{"formula": "a-Si3N4 with 4.3 NH2/nm² and 4.3 NH/nm²", "case": "reaction N-H* + AlMe2(OiPr) → N-AlMe(OiPr)* + CH4 (AlMe2(OiPr) = isopropoxodimethylaluminium), simulation cell cross-section 1.16 nm²", "xc": "r2SCAN+rVV10", "remark": "its edge-sharing tetrahedra may be unusually reactive; one patch of a glass that a learned potential made; the slab has a lower form", "length of the new Al-N bond in the product [Å]": 1.88}